{"formula": "ordered CdSe₀.₇₅Te₀.₂₅", "sg": "P3m1, trigonal", "case": "under biaxial strain of -1.2% in the (0001) plane", "xc": "PBE", "out-of-plane strain ε⊥ for the (0001) orientation [%]": 1.012}